Calculated properties

[r²SCAN, against HSE06's band edges] GaAl₃O₆ (P-1, triclinic), V_{O}: oxygen vacancy donor level below the conduction band minimum = 2.99 eV, trap depth of the deepest defect level, relative to the nearest band edge = 2.77 eV
[r²SCAN, against HSE06's band edges] LuAG (LuAG), V_{O}: oxygen vacancy donor level below the conduction band minimum = 2.70 eV, trap depth of the deepest defect level, relative to the nearest band edge = 3.10 eV
[r²SCAN, against HSE06's band edges] Ge₂SiO₆ (Ibam, orthorhombic), V_{O}: oxygen vacancy donor level below the conduction band minimum = 4.37 eV, trap depth of the deepest defect level, relative to the nearest band edge = 1.53 eV
[r²SCAN, against HSE06's band edges] protoenstatite (magnesium metasilicate), V_{O}: oxygen vacancy donor level below the conduction band minimum = 3.13 eV, trap depth of the deepest defect level, relative to the nearest band edge = 3.13 eV